{"compound": "LaSc2NC2", "space_group": "P-3m1, trigonal", "method": "PBEsol", "E_form [eV/atom]": -0.44}
{"compound": "intermetallic ZrIr2Pt", "space_group": "P4/mmm, tetragonal", "method": "PBEsol", "E_form [eV/atom]": -0.84}
{"compound": "hafnium zirconium niobium silicide (HfZrNb2Si2)", "space_group": "I4mm, tetragonal", "method": "HSE06", "E_form [eV/atom]": -0.83}
{"compound": "potassium sodium indium chloride (KNa2InCl6)", "space_group": "R-3, rhombohedral", "method": "PET-OMAD-S+D3(BJ) (machine-learned potential)", "E_form [eV/atom]": -1.68}